bixbyite In2O3 (space group Ia-3), Ag on In's site, C2-symmetric In site, neutral by hybrid DFT (HSE06) -> nearest-neighbor Ag–O distance (2 O atoms) 1.98 Å, Ag–O bond-stretching force constant (2 nearest O neighbours) 12.0 eV/Å², Ag–O distance (3rd to 4th nearest O atoms) 2.10 Å, Ag–O stretching force constant for the 3rd to 4th nearest O atoms 5.3 eV/Å², d(Ag–O) for the 5th–6th nearest O atoms 2.54 Å, k_stretch(Ag–O) for the 5th–6th nearest O 0.4 eV/Å²
an intermediate of the gas-phase ligand exchange WF6 + Al(CH3)2Cl → WClF5 + Al(CH3)2F, singlet, with both the old and the new bonds by r²SCAN-D4//ωB97X-D3(BJ) (remark: not checked against measurements) -> enthalpy minus the summed enthalpies of the isolated reactants, all at 298 K -25.3 kJ mol⁻¹
Si(CH3)(CHCH2) adsorbed on the Cu(111) surface by r²SCAN+rVV10//rev-vdW-DF2 (remark: the same calculation in rev-vdW-DF2 missed its lab check) -> ΔE_form with CH4, SiH4 and H2 gases as the energy reference 2.20 eV
beta-Si3N4 (space group P63/m), Nb on Si's site, in its lowest form at each charge by DFT (r2SCAN) (remark: not checked against measurements) -> (+1/0) donor level above the valence band 2.05 eV, pressure coefficient of the (+1/0) transition level relative to the valence band maximum 9 meV/GPa, pressure dependence of the (+1/0) level depth below EC, d(EC − ET)/dP 5 meV/GPa
SiH3SiHSiH3 adsorbed on Si-terminated CoSi2(111) by rev-vdW-DF2 (remark: a bond is so stretched that an adsorbate may be little more than its pieces; some starts fell apart, so it may be short-lived) -> nearest surface Co distance from adsorbate Si 2.33 Å, shortest bond between an Si atom of the adsorbate and an Si atom of the surface 2.48 Å, nearest surface Co distance from adsorbate H 1.57 Å, nearest surface Si distance from adsorbate H 1.77 Å, longest intra-adsorbate Si-H bond length 1.51 Å, longest intra-adsorbate Si-Si bond length 2.51 Å
gas-phase dissociative ionization e⁻ + Si(nBu)Cl3 → SiCl3⁺ + nBu + 2 e⁻ by B2GP-PLYP-D3(BJ)//ωB97X-D3(BJ) (remark: not checked against measurements) -> thermodynamic threshold energy at 0 K 11.70 eV
monoclinic hafnia, complex of a Si-on-Hf substitution and an O self-interstitial, charge +1, spin 1/2, about C1 symmetry, nucleus: Hf with 7 O at 2.05 to 2.21 Å, 2.98 Å from the atom with the most spin by PBEsol on HSE06 geometries (remark: the isotropic part lacks core polarization) -> ¹⁷⁷Hf isotropic hyperfine parameter a_iso 7.84 MHz, dipolar ¹⁷⁷Hf hyperfine coupling constant T (A∥ = a_iso + 2T) 1.69 MHz
(Zn, Mo)-codoped GaN in the rocksalt structure (6.25% and 2.08% of cation sites, respectively), zero external stress, random alloy modelled by one Ga44Zn3MoN48 SQS by r²SCAN+rVV10 (remark: this method missed its lab check) -> relative energy (wurtzite phase = 0) 819.2 meV per formula unit
protonolysis reaction RhH(CO)4(g) + HCl(g) → RhCl(CO)4(g) + H2(g) by r²SCAN-D4//ωB97X-D3(BJ) (remark: the same calculation in ωB97M-V missed its lab check on transition metals' reaction enthalpies) -> ΔH_rxn at 298 K 8.1 kJ mol⁻¹
In-Ga-Zn oxide (amorphous, 4:1:1 metal atomic ratio), O atom (bonded to 4 In; 3.23 Å from the defect) at interstitial H (charge -1; as a hydroxyl; nearest metals In at 2.4 Å, Zn at 2.5 Å, In at 2.5 Å, In at 2.8 Å and In at 2.9 Å) by DFT (r2SCAN) (remark: not checked against measurements; a learned potential made the glass; metals trap two of the electrons, and in HSE06 such forms are almost never as stable as charge +1; includes a lasting rearrangement of the glass; without the cell's charged background, about 0.2 eV higher per unit of positive charge; with the core hole its sign may differ) -> initial-state chemical shift of the O 1s binding energy from its mean in the defect-free film -0.23 eV, initial-state contribution to the O 1s binding energy shift, referenced to the same atom with no defect present -0.31 eV
a-InGaZnO4 (low density, 5.24 g/cc), O atom (bonded to 2 Ga and 1 Zn; 3.16 Å from the defect) at interstitial H (charge -1; as H on metal; nearest metals Zn at 1.7 Å, Zn at 1.8 Å, In at 3.1 Å, In at 3.4 Å and Zn at 3.7 Å) by DFT (r2SCAN) (remark: such values missed their lab check; a learned potential made the glass; the structure isn't a minimum in HSE06; usually not the lowest form at this charge; includes a lasting rearrangement of the glass) -> ¹⁷O quadrupole coupling C_Q (eQV_zz/h) 5.04 MHz, η (EFG) 0.49
CH2NH* fragmentation step giving CH2* + NH* on an Co(0001) slab by harmonic transition-state theory on optB88-vdW//rev-vdW-DF2 (remark: the same calculation in rev-vdW-DF2 missed its lab check on barriers) -> 200 °C forward rate constant, log10(k/s⁻¹) 4.8, 300 °C forward rate constant, log10(k/s⁻¹) 6.3, 400 °C forward rate constant, log10(k/s⁻¹) 7.4, lg(k_rev/s⁻¹) at 300 °C, site-normalised, unit coverages 1.9, log10 of the reactive sticking probability at 300 °C -0.1
yttrium aluminum nitride (YAl3N4) (space group Cm), Sb-on-Y substitution, chemically ordered alloy by DFT (r2SCAN) -> nearest-neighbour Sb–N distance, charge state +2 1.94 Å, Sb displacement from the ideal lattice site, charge state +2 0.03 Å, nearest-neighbour Sb–N distance, charge state +1 2.01 Å, Sb displacement from the ideal lattice site, charge state +1 0.24 Å, nearest-neighbour Sb–N distance, charge state 0 2.08 Å, Sb displacement from the ideal lattice site, charge state 0 0.40 Å
reaction Ni(iPr-dad)2(g) + 4 SiH3Cl(g) → NiSi2(s) + iPr-dad(g) + CH3CHCH2(g) + CH2CCH2(g) + 2 SiCl2(g) + 2 HCN(g) + 8 H2(g), iPr-dad: 1,4-diisopropyl-1,4-diazabutadiene by ωB97M(2) with measured sublimation enthalpies and rev-vdW-DF2's formation energy of the solid (remark: the same calculation in ωB97M-V missed its lab check) -> ΔH(298 K) of reaction 6.85 eV
formation of SiHI2 and HCl from SiH2I2 and a free Cl atom via gas-phase abstraction by PW6B95-D3(BJ)//ωB97X-D3(BJ) (remark: the same calculation in ωB97M-V missed its lab check on activation energies; a lower saddle may exist) -> activation enthalpy at 298 K relative to the separated reactants on the doublet surface -11.6 kJ mol⁻¹
Mo (space group Im-3m), O migration by the interstitial mechanism by r²SCAN+rVV10 + harmonic transition-state theory on rescaled r²SCAN geometries and vibrations (remark: the same calculation in r2SCAN missed its lab check on diffusivities; in at least one functional the barrier is too small to resolve; rough, as the barrier is comparable to kT) -> base-10 logarithm of the diffusivity D (m²/s) at 100 °C -8.7, base-10 logarithm of the diffusivity D (m²/s) at 400 °C -8.4, base-10 logarithm of the diffusivity D (m²/s) at 800 °C -8.3, diffusion activation energy Q (from the slope of the Arrhenius plot at 400 °C) 0.05 eV, log10 of the diffusion pre-exponential factor D0 (m²/s) at 400 °C -8.1
Mg and Hf co-doped wurtzite AlN (16.7% and 16.7% of cation sites, respectively), (0001) film, biaxial strain ε = -1%, one quasi-random cation arrangement in an Al32Mg8Hf8N48 cell by DFT (PBEsol) (remark: not checked against measurements) -> low-frequency dielectric constant for E ⊥ c, clamped cell 9.39, ε∥(0) for E ∥ c at fixed strain 12.18
reaction BBr2(g) + e⁻ → BBr⁺(g) + Br(g) + 2e⁻ by r²SCAN-D4//ωB97X-D3(BJ) (remark: not checked against measurements) -> thermodynamic threshold energy at 0 K 12.53 eV
amorphous Al2O3 with 7.2 OH/nm², reaction O-H* + Mo(PhEt)2 → O-Mo(PhEt)(PhEt·H)* (Mo(PhEt)2 = bis(ethylbenzene)molybdenum) at a full inhibitor layer of (dimethylamino)trimethylsilane (bound by SiMe3(NMe2) + H* → SiC3H9* + C2H7N; 2.7 per nm²), in-plane cell area 1.11 nm², pressure of the gas 10 Pa by transition-state theory on r²SCAN+rVV10 (remark: not checked against measurements; a spectator ligand has slipped on or left its metal; crowded by its periodic images; one patch of a glass that a learned potential made; the product can fall back, so it assumes a further step that takes 1 s; the slab has a lower form; with estimated vibrations) -> log10 of net reaction events per site per second at 150 °C, disregarding competing reactions -46.3, log10 of net reaction events per site per second at 250 °C, disregarding competing reactions -40.6, log10 of net reaction events per site per second at 350 °C, disregarding competing reactions -36.7
vitreous ZrO2, reaction Zr-O + H2 → Zr-H + H-O of one molecule with one Zr-O bond, TS, one representative scissile bond (originally 2.13 Å), attacked Zr centre bound to 6 O, leaving-group O bound to 3 Zr at 110° and 143° to the scissile bond by r²SCAN+rVV10 (remark: a learned potential made the glass; other bonds change too; the attacked bond doesn't fully break) -> net Bader charge of the zirconium atom under attack 2.60 e, net Bader charge on the departing O -1.28 e, Bader charge on the attacking H atom of the molecule -0.42 e, Bader effective charge of the H atom that undergoes transfer 0.42 e
reaction Al(iPr-amd)I2* → Al(iPr-amd)I* + I* on Al/Co-terminated CoAl(110), iPr-amd: N,N'-diisopropylacetamidinate by harmonic transition-state theory on r²SCAN+rVV10//rev-vdW-DF2 (remark: the same calculation in rev-vdW-DF2 missed its lab check on barriers; the program warned about an electronic state; the slab's lower magnetic state isn't used) -> log10 of the reactive sticking probability at 300 °C 0.0
the gas-phase dissociative ionization e⁻ + GaCl2(OMe) → GaCl2⁺ + OCH3 + 2 e⁻ by PBE0-D3(BJ)//ωB97X-D3(BJ) (remark: not checked against measurements) -> thermodynamic threshold energy at 0 K 11.59 eV
substitutional nitrogen impurity (N_O) in amorphous In-Ga-Zn-O of composition In:Ga:Zn = 1:1:4, oxygen site, original nearest neighbors: Ga 1.82 Å, Zn 1.90 Å, Zn 1.94 Å by HISS (remark: a learned potential made the glass; not checked against measurements, and a related check on crystals missed; one site in one model) -> (+1/−1) transition level below the conduction band 1.02 eV, (+1/−1) transition level above the valence band 2.25 eV
pseudomorphic Ni overlayer on Re(0001) by RPBE (remark: the same calculation in r2SCAN+rVV10 missed its lab check on wetting) -> energy change per atom on transferring metal from its unstrained bulk to monolayer 1 (negative when it wets) -0.18 eV, energy cost per atom of growing monolayer 2 from strain-free bulk metal 0.23 eV, energy cost per atom of growing monolayer 3 from strain-free bulk metal 0.20 eV, surface energy change Δγ at 1 ML, with the film metal referenced to its bulk -0.42 J/m^2, adsorption energy per atom of the first monolayer, free-atom reference (positive = exothermic) 4.31 eV, energy per atom to bury the first monolayer beneath the top substrate layer 0.67 eV